beta-Ga2O3 (C2/m), C interstitial, charge 0, on the O site with 3 Ga at 1.84 to 1.94 Å, atom: C with 1 O at 1.26 Å and 2 Ga at 1.94 to 1.97 Å, part of the defect | r²SCAN ΔSCF (remark: such values missed their lab check; less sure, as charge may have moved towards the hole) | C 1s core-level binding energy shift relative to interstitial C in charge state +4: -6.86 eV | final-state contribution to the C 1s core-level shift relative to interstitial C in charge state +4: -0.66 eV
parallel bilayer of PtSe2 on HfSe2 in AbC CaB stacking, stacking order: bottom → top, anions: uppercase, in-plane lattices: strained to match | HSE06-D3(BJ) on r²SCAN+rVV10 geometries (remark: not checked against measurements) | change in electrostatic potential from the bottom vacuum to the top vacuum: 49.8 mV
polar orthorhombic ZrO2 (space group 29) with cation-site Cd at 6.25% and compensating O vacancies on 3.12% of the O sublattice, zero pressure, one Zr30Cd2O62 SQS | DFT (PBEsol) | εr^S (static, mean): 25.8 | ε11^S (static, a = long axis): 22.6 | κ along b (static, fixed strain): 27.2 | static dielectric constant along the polar c axis at fixed strain: 27.7
oxidation of the Ge–Sn bond in the GeSn cluster model Ge(OH)3-SnH3 by H2O2 in aqueous solution, pathway other than the lowest located, oxidation via two or more elementary steps, 3 additional waters treated explicitly, 1 molar etchant | PBE0-D3(BJ)/SMD//B3LYP-D4 (remark: this method missed its lab check) | activation free energy at 25 °C (largest rise from the reactants or any earlier minimum): 124.1 kJ/mol
amorphous mixed oxide of indium, gallium and zinc in the atomic proportions 5:1:6, Zn atom (bonded to 4 O at 2.01 to 2.08 Å), non-defective cell, melt-quench realization 2 | HSE06 on r²SCAN geometries (remark: such values missed their lab check; a learned potential made the glass) | C_Q(⁶⁷Zn): 21.8 MHz
the gas-phase dissociation ScOBr⁺ → ScBr⁺ + O | ωB97M-V//ωB97X-D3(BJ) (remark: not checked against measurements; unsure, as CCSD(T) disagrees) | fragmentation energy at 0 K: 3.92 eV
amorphous In-Ga-Zn oxide (In:Ga:Zn = 1:3:6), In atom (neighbours O at 2.00, 2.09, 2.19, 2.22 and 2.25 Å; nearest metal Zn at 3.02 Å; 3.99 Å from the defect) at interstitial H (charge 0; as H on metal; nearest metals Zn at 1.8 Å, Zn at 1.8 Å, Zn at 2.1 Å, Zn at 2.4 Å and Ga at 3.0 Å) | LAK on r²SCAN geometries (remark: a learned potential made the glass; the structure isn't a minimum in HSE06; this form is never the stable one in HSE06) | s contribution to the local spin moment in the PAW sphere: -0.002 electrons | p spin population ρp inside the atom's PAW sphere: -0.001 electrons | d contribution to the atomic spin moment inside the PAW sphere: 0.001 electrons
one Hf atom on suspended graphene containing a single C vacancy, adatom binding site, substrate supercell of 71 atoms | r²SCAN+rVV10 | vacuum level on the atom's side minus Fermi level: 3.37 eV
the reaction CH3CH* → CH2CH* + H* on Ir(111) | rev-vdW-DF2 (remark: this method missed its lab check) | activation barrier relative to the adsorbed reactant: 0.33 eV
2×1-reconstructed silicon (001) surface passivated with hydrogen, reaction SnCl2(g) + H* → SnHCl2* (insertion in a surface bond) at a surface Ge atom next to Si, computational cell spanning 2.36 nm^2 | transition-state theory on RPBE//r²SCAN+rVV10 (remark: not checked against measurements) | log10 of the reaction rate per free site (s⁻¹) from the gas phase at 1 Torr and 400 °C: -10.7 | log10 of the reaction rate per free site (s⁻¹) from the gas phase at 1 Torr and 600 °C: -7.8 | log10 of the reaction rate per free site (s⁻¹) from the gas phase at 1 Torr and 800 °C: -6.0 | log10 of the reaction rate per free site (s⁻¹) from the gas phase at 1 Torr and 1000 °C: -4.7
rutile TiO2 (P42/mnm), Cu on Ti's site, charge -2, spin 1/2, about C2h symmetry, nucleus: Cu with 6 O at 1.97 to 2.10 Å, part of the defect and with the most spin | r²SCAN on HSE06 geometries | Voronoi spin population of the atom: 0.687 electrons
O vacancy with 2 added H atoms near the amorphous Al2O3/amorphous In3GaZn2O8 interface, a-Al2O3 side of interface 1, d = 5.2 Å | HISS (remark: one site in one model; one charge is only metastable; the same calculation in HSE06 missed its lab check) | +2/+1 trap level above the valence band edge of amorphous In3GaZn2O8: 6.03 eV | +2/0 trap level above the valence band edge of amorphous In3GaZn2O8: 4.05 eV
gaseous MoCp(CO)3, name: tricarbonyl(cyclopentadienyl)molybdenum | binary-encounter-Bethe (BEB) theory on Hartree-Fock orbitals with an ωB97M-V threshold (remark: not checked against measurements; its ionization threshold is unsure; Hartree-Fock's electronic state may differ from DFT's) | total electron-impact ionization cross section at 50 eV: 20.8 Å² | total electron-impact ionization cross section at 70 eV: 22.6 Å² | total electron-impact ionization cross section at 100 eV: 22.5 Å² | total electron-impact ionization cross section at 200 eV: 18.5 Å² | total electron-impact ionization cross section at 500 eV: 11.2 Å² | total electron-impact ionization cross section at 1000 eV: 6.88 Å²
reduced-density amorphous InGaZnO4 (ρ = 4.75 g cm⁻³), In atom (with a share of the trapped electrons; neighbours O at 2.11, 2.16, 2.37 and 2.44 Å; nearest metal Zn at 2.63 Å; 4.04 Å from the defect) at an O vacancy holding one H (charge -1; as H on metal; the missing O was bonded to 1 In and 3 Zn; nearest metals Zn at 1.7 Å, In at 2.0 Å, Zn at 2.3 Å, Zn at 3.1 Å and Zn at 3.2 Å) | DFT (r2SCAN) (remark: a learned potential made the glass; it may ionize in a larger cell; metals trap two of the electrons, and in HSE06 such forms are almost never as stable as charge +1) | ns(defect) − ns(no defect) within the same atom's sphere: 0.21
gaseous GeClBr2, name: dibromochlorogermyl radical | ωB97M-V//ωB97X-D3(BJ) | energy of the relaxed cation relative to the cation at the neutral geometry: -1.07 eV | anion relaxation energy (E_relaxed − E_neutral geometry): -0.87 eV
alpha-Al2O3 (R-3c) | optB88-vdW//rev-vdW-DF2 (remark: not checked against measurements) | ΔfG at T = 200 °C, harmonic, referenced to Al(s) + O2(g) at p(O2) = 1 bar: -3.009 eV/atom | ΔfG at T = 300 °C, harmonic, referenced to Al(s) + O2(g) at p(O2) = 1 bar: -2.945 eV/atom | ΔfG at T = 400 °C, harmonic, referenced to Al(s) + O2(g) at p(O2) = 1 bar: -2.881 eV/atom
Ru2Al3 (I4/mmm), (111) top surface, current along [1-10], single crystal with fully diffuse surfaces | r²SCAN + a Boltzmann size-effect model (remark: not checked against measurements; its bulk resistivity comes from a calculation that missed its lab check) | electrical resistivity at T = 295 K for a square cross-section interconnect line with 5 nm width: 35.7 μΩ-cm | electrical resistivity at T = 295 K for a square cross-section interconnect line with 10 nm width: 21.1 μΩ-cm | electrical resistivity at T = 295 K for a square cross-section interconnect line with 20 nm width: 13.6 μΩ-cm
SiH3* ⟶ SiH2* + H* dissociation on the mixed Ru/Si-terminated (110) facet of RuSi (CsCl type) | rev-vdW-DF2 | Si-H bond length in the transition state (breaking bond): 3.53 Å | imaginary frequency of the transition state (magnitude, rigid slab): 473 cm⁻¹ | net Bader charge on the adsorbate in the activated complex: 0.12 e | ZPE difference between transition state and initial state: -0.10 eV
acetic acid adsorbed on bare α-MoO3(010), 0.77 intact molecules per nm² | r²SCAN+rVV10 | shortest H-bond donated by the adsorbate (O–H···O, H···acceptor distance): 1.92 Å | largest C-O bond length change upon adsorption: -0.020 Å | largest O-H bond length change upon adsorption: 0.006 Å | largest change in carbon-carbon bond length on adsorption: -0.002 Å
the aqueous cleavage of the Si-O bond of Si(OH)3-OC2H5 (a cluster model of deposited SiO2) by F⁻, 3 further explicit waters, etchant at 1 mol/L, associative path | DLPNO-CCSD(T)/CBS//B3LYP-D4 plus ωB97M-V/SMD solvation (remark: this method missed its lab check; the change with temperature is unreliable) | base-10 logarithm of the per-bond Eyring rate in s⁻¹ at 80 °C and an etchant concentration of 1 mol L⁻¹: -0.6
interstitial F in the Cu(111) subsurface, F adlayer at 9.9 at./nm² (5 at./cell), most weakly held atom buried at its energetically preferred site 2.15–4.3 Å down, rest of the layer still on the surface | rev-vdW-DF2 (remark: a host atom moved far off its site; metastable, as a structure with a displaced host atom lies lower) | vertical position of F above the clean surface's outermost atoms: -2.39 Å | minimum F–Cu interatomic distance: 2.00 Å | nearest-neighbor F–F distance between this atom and the rest of the layer: 4.23 Å | Bader charge on F: -0.74 e
a shorted capacitor of polar (Pca21) Hf0.5Zr0.5O2 (001) between Si-ended CoSi2(001) electrodes, 16 cation planes thick, ordered alloy, fluorite-type CoSi2 strained to fit the film, abrupt single-domain model, polarization counted from cubic fluorite | RPBE on r²SCAN+rVV10 geometries (remark: not checked against measurements; the electrode is strained by up to 5.1%) | electric field across the film thickness (negative when opposing the polarisation): -0.1 MV/cm
gallium zinc oxide (amorphous, 2 Ga per 1 Zn), O vacancy holding one H (charge 0; as H on metal; the missing O was bonded to 2 Ga and 1 Zn; nearest metals Ga at 1.8 Å, Ga at 2.1 Å, Zn at 2.4 Å, Ga at 3.6 Å and Ga at 3.6 Å) | DFT (r2SCAN) (remark: not checked against measurements; a learned potential made the glass; it may ionize in a larger cell; this form is never the stable one in HSE06) | rms width of the whole ESR spectrum from In, Ga and H hyperfine coupling: 148.0 mT | rms width of the whole ESR spectrum from In, Ga and H hyperfine coupling with the dominant nucleus omitted: 12.5 mT | effective fraction of the ~170-atom cell over which the spin is delocalised (participation ratio): 0.024
amorphous SiO2 with an OH coverage of 4.1 nm⁻², etch step (*O)SiF3 + HCl(g) → *OH + SiClF3(g) (HCl breaking the last Si-O back bond; once the site has reacted with 2 HF), Si site, starting bonds (Å): F 1.56, F 1.57, F 1.57, O 1.60, cell 1.45 nm² | ωB97M-V//r²SCAN+rVV10 with a CCSD(T) cluster correction (remark: r2SCAN+rVV10 missed its lab check on barriers; one patch of a glass that a learned potential made; one site of one small amorphous model; the surface is metastable, as it has a lower form) | intrinsic activation energy (relative to the adsorbed reactant): 1.54 eV | saddle-point energy relative to the separated reactants: 1.18 eV | activation energy of the reverse reaction, measured from the adsorbed products: 0.94 eV
Gd-substituted wurtzite AlN (33.3% cation-site substitution), biaxially strained (+3%) (0001) film, single Al32Gd16N48 SQS, coherent polarization reversal through the layered hexagonal phase | HSE06 on r²SCAN+rVV10 geometries (remark: 4f levels left out) | calculated energy band gap (at the transition state): 2.37 eV
beta-Si3N4, B at the Si position adjacent to P at the Si position, charge -1, spin 1/2, about C1 symmetry, nucleus: Si with 4 N at 1.72 to 1.74 Å, 3.15 Å from the atom with the most spin | DD-PBE0 on HSE06 geometries (remark: this charge is never the stable one; the isotropic part lacks core polarization) | ²⁹Si isotropic hf coupling (Axx + Ayy + Azz)/3: -88.4 MHz | ²⁹Si dipolar hyperfine coupling T (A∥ = a_iso + 2T): -4.88 MHz
4H-SiC, N interstitial, M_tot = 1 μ_B at q = 0, M_tot = 0 μ_B at q = -1, metastable state at q = -1 | HISS (remark: such values missed their lab check) | classical (Franck-Condon) emission energy for radiative electron capture at charge 0: 0.10 eV | optical ionization energy (vertical) for electron detrapping from charge -1: 2.05 eV | vertical emission energy for radiative hole capture at charge state -1: 1.63 eV | vertical optical ionization energy, hole to the valence band, initial charge state 0: 3.59 eV
reaction [Ti(C6H5O7)(OH)(H2O)2](aq) ⇌ [Ti(C6H5O7)(OH)2(H2O)]⁻(aq) + H⁺(aq), ligand, in any protonation state: citrate | ωB97M-V/SMD//B3LYP-D4 with 12 explicit outer waters (remark: this method missed its lab check; the method's mean absolute error on like measurements is 1.6 log units) | negative base-10 logarithm of the acid dissociation constant at 25 °C: 4.2 | standard free energy of reaction (ΔG°_r, 25 °C): 23.9 kJ/mol
clean (100) surface of TiN, reaction Ru(EtCp)(dmpd) → Ru(dmpd)* + EtCp* (Ru(EtCp)(dmpd) = (2,4-dimethylpentadienyl)(ethylcyclopentadienyl)ruthenium) at a full inhibitor layer of pyridine (bound by pyridine → C5H4N* + ½ H2; 4.5 per nm²), less one molecule per cell,, A = 1.78 nm², P = 10 Pa | transition-state theory on rev-vdW-DF2//r²SCAN+rVV10 (remark: not checked against measurements; from a constrained structure, not a true saddle; its electronic state is in doubt; with estimated vibrations) | Arrhenius activation energy at 250 °C, relative to the adsorbed state: 6.36 eV | log10(k/s⁻¹) from the adsorbed state at 250 °C: -47.4
polar orthorhombic Hf0.5Zr0.5O2 (space group 29) with a cation-site Sn fraction of 18.8%, mechanically free, single SQS configuration Hf13Zr13Sn6O64, uniform polarization flip, spacer layers turn polar and polar layers turn into spacers | HSE06 on r²SCAN+rVV10 geometries | calculated energy band gap (at the transition state): 5.62 eV
ZnO (P6_3mc), intrinsic I1 fault on the (0001) plane, 3% compressive strain normal to the plane, including the work done against the constant normal stress, periodic repeat of 48 Å | HSE06 on r²SCAN geometries (remark: not checked against measurements) | calculated bandgap narrowing: 0.038 eV | valence band maximum relative to that of the perfect crystal: 0.021 eV | conduction band offset relative to the perfect crystal (positive upward): -0.017 eV | calculated Eg without the fault: 2.648 eV
third activated complex of the reaction in which an aqueous HF2⁻ ion breaks the silicon–tin bond of the SiGeSn model compound SiH3-SnH3, 3 further explicit waters, etchant at 1 mol/L, associative path; at this point: Si-F forms and H transfer | ωB97M-V/SMD//B3LYP-D4 | intrinsic atomic orbital partial charge on the central silicon atom: 1.08 e | leaving Sn atom charge (IAO): -0.15 e | bond order (Wiberg) of the nascent Si–F bond: 0.17